Task: estimate the r²SCAN result for Cd3IrO6 (space group P-31c).
Answer: density 7.74 g/cm³ and cohesive energy 3.78 eV/atom

Experimentally, ZrS3 (P21/m) has a density of 3.66 g/cm³ (monoclinic, 298 K).
Task: estimate the r2SCAN+rVV10 result for monoclinic ZrS3 (space group P21/m).
Answer: density 3.72 g/cm³, energy above competing phases -92 meV/atom and cohesive energy 5.24 eV/atom